DFT results

- Pd5Ni in P-3m1: PET-OMat-S (machine-learned potential) (remark: without LO-TO splitting) highest phonon wavenumber at q = 0 (without LO–TO splitting) 244 cm^-1
- MoWNb2 in Cmmm, orthorhombic: PBEsol (remark: without LO-TO splitting) highest phonon wavenumber at q = 0 (without LO–TO splitting) 245 cm^-1
- SrPbF4 in R-3m: SevenNet-0 (machine-learned potential) (remark: without LO-TO splitting) highest phonon wavenumber at q = 0 (without LO–TO splitting) 288 cm^-1
- Cu5W in P6322, hexagonal: EAM (force field) (remark: without LO-TO splitting) highest phonon wavenumber at q = 0 (without LO–TO splitting) 264 cm^-1